DFT results

With DFT-r2SCAN, we obtain for Sc(NH₃)Cl₃ (101) (space group P1̄) an ionization potential of 7.62 eV. Calculations on cubic perovskite CaHfO₃ (100) (space group Pm3̄m) with r²SCAN+rVV10 yield an ionization potential of 5.22 eV.